First-principles data

Calculations on the H–H complex (H_i–H_i) in h-boron nitride (space group P63/mmc, No. 194) (using measured cell parameters, net charge 0) with r2SCAN meta-GGA yield an average Bader charge of 6 B atoms 2.4 Å from the defect center of 2.22 e, an average Bader charge of 2 N atoms 2.4 Å from the defect center of -2.21 e, an average Bader charge of 4 N atoms 2.5 Å from the defect center of -2.21 e and an average Bader charge of 2 B atoms 3.4 Å from the defect center of 2.22 e. With r2SCAN on r2SCAN+rVV10 geometries, we obtain for a B atom (bonded to 4 H and B, and to Ru of the surface) of intact adsorbed B2H6 on Ru(0001) with one hcp-bound O atom per four top-layer Ru atoms (2×2 periodicity) (adsorbed at an areal density of 0.99/nm²) (remark: at best metastable, as a reacted form is lower) a Q_Bader of B (ground state) of 1.77 e, a Bader charge of B with the core hole (hole charge included) of -0.21 e and a Bader electrons gained by the adsorbate upon core-hole creation (overestimates the charge transfer) of 0.74. With r2SCAN meta-GGA, we obtain for Ta-site B in amorphous Ta4N5 (sample mean, one value per site) (remark: a learned potential made the glass) an atoms-in-molecules (AIM) charge on B of 1.95 e, a Bader atomic volume of B of 3.1 Å3, a magnetic moment of B of 0.0 μ_B and a shortest B–X distance (X = any atom) of 1.46 Å. With r2SCAN meta-GGA, we obtain for B bound to the Rh vacancy in RhSi (rhodium silicide) (space group Pnma, No. 62) (3 Si and 2 Rh around the boron atom) a partial charge on boron from Bader analysis of -0.96 e and a B Bader volume of 11.4 Å3.